With GGA-PBEsol, we obtain for the (010) surface of monoclinic NiTi (slab thickness = 8.0 Å) a surface energy of 2.39 J/m².

Calculations on CaGe2Zn2 (P4/nmm, no. 129) with PET-OMAD-S (machine-learned potential) yield an E_f of -0.37 eV atom⁻¹.

With GGA-PBEsol, we obtain for a neutral Zn-on-Cu antisite defect (Zn_Cu) (site 3 of 3) in CuO2Zn (P3m1, no. 156) (48-site supercell, all Δμ = 0 relative to the elemental phases) a formation energy E_f of -1.86 eV.

With PBE+D3(BJ), we obtain for a sheet of MoS3Se3W2 (Cm, no. 8) (2L) a cleavage energy Ecl of 0.57 J/m².